crystal	symmetry	functional	remark	net magnetization [Bohr magnetons per atom]
Sc2MoO6	P2_1/c, no. 14	DFT-r2SCAN	-	0.0
GdAc5O8	P3m1	DFT-r2SCAN	-	0.0
MnCoGe2	P6/mmm, no. 191	DFT-r2SCAN	-	0.0
Nb4Mn3Be5	P-6m2	DFT-r2SCAN	the magnetic order is undecided	0.0
NaMoGeP3	P3m1	r2SCAN+rVV10	-	0.0
Y2BiNiO6	P-1, no. 2	r2SCAN+U+rVV10	the magnetic order is undecided	0.2
SmBiMoO5	P4/m, no. 83	r2SCAN+rVV10	4f moments left out; the magnetic order is undecided	0.0
Fe8AsS7	P4mm, no. 99	DFT-r2SCAN	-	0.0
TiMoO4F2	P1, no. 1	r2SCAN+rVV10	-	0.0
Nb11Tc7O52	P1	DFT-r2SCAN	-	0.0
PbMnZrO5	R3, no. 146	r2SCAN+U+rVV10	the magnetic order is undecided	0.4
ZrMoGa3	C2/m	DFT-PBEsol	-	0.0
Ru5B2	C2/c, no. 15	DFT-r2SCAN	-	0.0
Sb2As2Te3	R-3m, no. 166	r2SCAN+D4	-	0.0
Mn5B3	I4/mcm, no. 140	DFT-r2SCAN	-	1.1
Cu4GeO4	I4_1/a, no. 88	DFT-r2SCAN	-	0.0
Ba3V2O7	I4/mmm, no. 139	DFT-r2SCAN	the magnetic order is undecided	0.2
FeSc3O6	Ibca	r2SCAN+U	-	0.0
Be2AlO2N	P3m1, no. 156	DFT-r2SCAN	-	0.0
KCo2Te2	Cmcm, no. 63	DFT-r2SCAN	-	0.0
bixbyite dititanium trioxide	Ia-3, no. 206	DFT-HSE06	the magnetic order is undecided	0.1
Zn2InCrS5	Pc	r2SCAN+rVV10	the magnetic order is undecided	0.3
Cu2Au4O3	C2, no. 5	DFT-r2SCAN	the magnetic order is undecided	0.0
LaHf4Mo2	P4/nmm, no. 129	DFT-r2SCAN	the magnetic order is undecided	0.1
Ni3Pd5Te	Amm2, no. 38	DFT-r2SCAN	-	0.0
SnGeO3	R-3	r2SCAN+rVV10	-	0.0
MgTi3V9O16	R-3m, no. 166	r2SCAN+U	-	0.0
GaSi5	P-6m2, no. 187	DFT-r2SCAN	-	0.0
Li2MgAs2	P31m, no. 157	r2SCAN+rVV10	-	0.0
Cr2CoGa	P2_1/m, no. 11	DFT-r2SCAN	-	0.0
CaTiO2	R-3m, no. 166	r2SCAN+U	-	0.0
Ge3MoN4	Pmc2_1, no. 26	r2SCAN+rVV10	-	0.0